DFT results

At the ωB97M-V//ωB97X-D3(BJ) level, gas-phase negative ion formation via e⁻ + Si(SiCl3)Cl → Si(SiCl3) + Cl⁻ (remark: not checked against measurements) shows a thermochemical threshold energy at 0 K of 0.69 eV.
At the r2SCAN-D4/SMD//B3LYP-D4 level, the Ge–Cl cleavage reaction of Ge(OH)3-Cl with HF2⁻ in water (3 additional explicit water molecules, 1 M etchant, associative mechanism) (remark: this method missed its lab check) shows a Gibbs energy barrier at 25 °C (largest rise from the reactants or any minimum reached first) of 14.2 kJ/mol and a log10 of the Eyring rate per bond in s⁻¹ (25 °C, 1 mol/L of etchant) of 10.3.
At the RPBE + a Boltzmann size-effect model level, Ti3AlC2 MAX phase (orientation-averaged, single crystal, diffuse surface scattering (p = 0)) (remark: not checked against measurements; its bulk resistivity comes from a calculation that missed its lab check) shows a thin-film resistivity at 295 K (5 nm thick) of 67.0 μΩ cm, a thin-film resistivity at 295 K (10 nm thick) of 50.2 μΩ cm, a thin-film resistivity at 295 K (20 nm thick) of 41.1 μΩ cm and a thin-film resistivity at 295 K (50 nm thick) of 35.7 μΩ cm.
At the r2SCAN+rVV10 level, rs-AlN with 8.33 cation% Gd (σ = 0, single SQS configuration, Al44Gd4N48) (remark: this method missed its lab check) shows an energy relative to the wurtzite phase of 379.3 meV per formula unit.
According to r2SCAN, Ge [Fd-3m] (in compression along [111], other stresses relaxed) has a volume change (at 12% compressive strain) of -6.8 %, a volume change (at 14% compressive strain) of -7.5 %, a volume change (at 16% compressive strain) of -8.5 %, a volume change (at 17.4% compressive strain) of -8.9 %, a volume change (at 18% compressive strain) of -9.0 % and a volume change (at 19% compressive strain) of -9.1 %.
According to rev-vdW-DF2, the H adatom on Cu(110) (H areal density 1.8 nm⁻², minimum-energy site) has a height of H above the clean surface's top atoms of 0.58 Å, a distance from H to the nearest Cu of 1.71 Å and a Bader charge of H of -0.25 e.
According to r2SCAN, an In atom (bonded to 5 O; to 6 O without the defect; 2.60 Å from the defect) at an O vacancy (charge +2; the missing O was bonded to 2 In, 1 Ga and 1 Zn; nearest metals Zn at 2.2 Å, Ga at 2.4 Å, In at 2.4 Å, In at 2.6 Å and Zn at 3.5 Å) in amorphous In-Ga-Zn-O (In:Ga:Zn = 2:1:1) (remark: such values missed their lab check, which had only other elements; a learned potential made the glass) has a quadrupole coupling C_Q of ¹¹⁵In of 287 MHz and a field-gradient asymmetry η of 0.32.
According to harmonic transition-state theory on RPBE//rev-vdW-DF2, the reaction Zr(CH3)Cp2* → Zr(CH3)(Cp)* + (Cp)* on Si-terminated ZrSi2(021) (axes c < a < b) (remark: DFT didn't follow the whole path; further bonds break past the saddle) has a log10 of the forward rate constant in s⁻¹ (200 °C) of 6.0, a log10 of the forward rate constant in s⁻¹ (300 °C) of 7.4, a log10 of the forward rate constant in s⁻¹ (400 °C) of 8.3 and a log10 of the backward rate constant in s⁻¹ (300 °C, per site at unit coverages) of 4.8.
According to r2SCAN+rVV10, one Xe atom in low-k organosilicate glass (SiCOH) with a 1:3 CH3:Si ratio (Si30C10O55H30 supercell) (at the bottleneck of one simulation cell, centered 0.87 Å from the nearest atom of the unperturbed glass, shortest guest–host contact Xe···H 2.77 Å) (remark: not checked against measurements; the glass is a bond-switching model) has a barrier to permeation (highest point of the easiest path through the glass, relative to the free gas) of 0.88 eV, a barrier to diffusion (highest point of the easiest path through the glass, relative to the lowest site) of 1.28 eV and a zero-point correction to the barrier to permeation of 0.01 eV.
According to r2SCAN with HSE06 band edges + a hydrogenic model with r2SCAN's band mass, Si on Al's site in InAl7N8 [Cm] (an ordered alloy, on the 4b site with 4 N neighbours at a mean 1.89 Å, with chemical potentials relative to the elements of -2.71 eV for Si and -3.06 eV for Al) (remark: not checked against measurements) has a formation energy with Fermi level at valence band top (charge 0) of 2.14 eV.
At the HSE06 on r2SCAN+rVV10 geometries level, polar orthorhombic (Pca21) ZrO2 with Ca on 3.12% of the cation sites and compensating vacancies on 1.56% of the O sites ((001) film at -3% biaxial strain, one quasi-random Zr31CaO63 cell, uniform polarization reversal with oxygen crossing the cation planes, through Pbcm) shows a calculated band gap (at the transition state) of 4.75 eV.
According to HSE06 on r2SCAN+rVV10 geometries, a freestanding ZrO2 membrane with (001) faces and 6 cation layers, derived from the monoclinic P21/c polymorph (2×1 in-plane supercell, unpassivated) (remark: not checked against measurements; the k-mesh can miss a band edge) has an ionisation energy (mean of both faces) of 8.86 eV, an electron affinity (mean of both faces) of 3.49 eV and a calculated band gap (counting any surface states) of 5.37 eV.